When C5H16Cl2MgO9P2 (001) (P-1) (H termination above half a layer of H and H, from the bulk band edges) is calculated with r²SCAN+rVV10, the E_vac − E_VBM is 6.6 eV.
We ran r2SCAN on Tb3GaO6 (110) (Cmc21) (O termination above Tb, from the bulk band edges) (remark: 4f levels left out) and found that its E_vac − E_VBM is 5.5 eV.
We ran r²SCAN+U on CaFe4O6 (001) (Cmcm) (CaO termination above O, from the bulk band edges) and found that its E_vac − E_VBM is 2.9 eV.
We ran r2SCAN on BeB12C2 (0001) (R-3m) (3 B termination above C, from the bulk band edges) and found that its E_vac − E_VBM is 5.3 eV.
We ran HSE06 on BeSiAsP (011) (I212121) (half a layer of As termination above Be, from the bulk band edges) and found that its E_vac − E_VBM is 5.2 eV.
When Ca4PtO6 (01-12) (R-3c) (half a layer of O termination above half a layer of PtO and Ca, from the bulk band edges) is calculated with r2SCAN, the E_vac − E_VBM is 5.4 eV.
We ran r²SCAN+rVV10 on FeS6F2 (001) (P-1) (F termination above Fe, from the bulk band edges) and found that its E_vac − E_VBM is 5.4 eV.
We ran r2SCAN on delafossite YCuO2 (01-15) (R-3m) (half a layer of YO2 termination above Cu, from the bulk band edges) and found that its E_vac − E_VBM is 5.2 eV.
We ran HSE06 on chalcopyrite CuGaTe2 (101) (Te termination above Ga, from the bulk band edges) and found that its E_vac − E_VBM is 5.2 eV.
We ran r²SCAN+rVV10 on AlCl3 (001) (C2/m) (3 Cl termination above 2 Al, from the bulk band edges) and found that its E_vac − E_VBM is 8.1 eV.
We ran r²SCAN+rVV10 on BaTe3 (110) (P-421m) (half a layer of Ba termination above Te, from the bulk band edges) and found that its E_vac − E_VBM is 3.4 eV.
When AlNb4Te4Se4 (100) (F-43m) (Te2Se2 termination above Nb, from the bulk band edges) is calculated with r²SCAN+rVV10, the E_vac − E_VBM is 5.1 eV.
We ran r2SCAN on the (100) surface of BaGeO3 (P212121) (ending in Ge over Ba2O6, from the bulk band edges) and found that its E_vac − E_VBM is 6.2 eV.
We ran HSE06 on CaGa2As2 (01-12) (R-3m) (half a layer of Ca termination above Ga, from the bulk band edges) and found that its E_vac − E_VBM is 2.4 eV.
When LaSb5O12 (01-12) (R-3m) (SbO3 termination above O, from the bulk band edges) is calculated with HSE06, the E_vac − E_VBM is 7.6 eV.
When HgAs2 (0001) (P-3m1) (As termination above As, from the bulk band edges) is calculated with HSE06, the E_vac − E_VBM is 4.8 eV.